compound	case	theory	remark	result
Ti adatom on free-standing monolayer 2H-WSe2	-	rev-vdW-DF2	the same atoms are lower as another defect; such values missed their lab check	donor level (+/0) above E_v 0.74 eV; donor level (+/0) below E_c 0.86 eV; (+1/0) charge transition level relative to the vacuum level -4.58 eV; acceptor level (0/−) above E_v 1.69 eV; acceptor level (0/−) below E_c -0.09 eV; (0/-1) charge transition level relative to the vacuum level -3.62 eV
zinc-blende Si0.5Ge0.5	Pd_Si defect, atomically ordered alloy, net magnetization 1 μB/cell (q = +1), 0 μB/cell (q = 0)	r²SCAN	the same atoms are lower as another defect; the spin is unsure; other motions may carry the capture; such barriers missed their lab check, and real ones can be far lower	activation barrier for capture of an electron at charge +1, Marcus model 0.69 eV